Simulation summary

Within PBEsol, phosphorus replacing arsenic in ZnCa2NAs (P4/mmm, #123) (25% P-doped) is found to have a DOS within ~0.4 eV of E_F of 0.104 states/eV per atom.
Neutral platinum on the gold site in InAuPt6 (P4/mmm, #123) (32-atom simulation cell) was studied in r2SCAN, where its DOS within ~0.4 eV of E_F equals 0.864 states/eV per atom.